DFT results

* bare (0001) face of ruthenium, reaction Hf(NMe2)4 → Hf(NMe2)3* + NMe2* (Hf(NMe2)4 = tetrakis(dimethylamido)hafnium) at a full inhibitor layer of 1,2,4-triazole (bound by triazole → C2H3N3*; 3.8 per nm²), 10 Pa gas pressure, 1.57 nm² cell: transition-state theory on r²SCAN+rVV10 (remark: not checked against measurements; an unconfirmed saddle; the inhibitors move aside, over an unknown barrier; the product can fall back, so it assumes a further step that takes 1 s; with estimated vibrations) log10 of the net rate per site in s⁻¹ at 150 °C, ignoring competing reactions -16.5, log10 of the net rate per site in s⁻¹ at 250 °C, ignoring competing reactions -17.2, log10 of the net rate per site in s⁻¹ at 350 °C, ignoring competing reactions -17.6
* a-Si3N4 surface bearing 4.3 NH2 groups and 4.3 NH groups per nm², reaction N-H* + Hf(MeCp)2Me2 → N-Hf(MeCp)2Me* + CH4 (Hf(MeCp)2Me2 = dimethylbis(methylcyclopentadienyl)hafnium) at a full inhibitor layer of acetylacetone (enol) (bound by Hacac + NH2* → C5H7O2* + NH3; 3.4 per nm²), 10 Pa gas pressure, 1.16 nm² cell: transition-state theory on rev-vdW-DF2//r²SCAN+rVV10 (remark: not checked against measurements; from a constrained structure, not a true saddle; its edge-sharing tetrahedra may be unusually reactive; one patch of a glass that a learned potential made; the final products' energy is unknown; the slab has a lower form; with estimated vibrations) log10 of the net rate per site in s⁻¹ at 150 °C, ignoring competing reactions -97.4, log10 of the net rate per site in s⁻¹ at 250 °C, ignoring competing reactions -79.4, log10 of the net rate per site in s⁻¹ at 350 °C, ignoring competing reactions -67.2